Calculated properties

According to PBEsol, a neutral U-on-Au antisite in UAuCu4 [F-43m] (24-atom cell) (remark: not the ground state) has a mean outward shift of the defect site's first shell of neighbours of -0.004 Å and a largest shift of a host atom of 0.352 Å.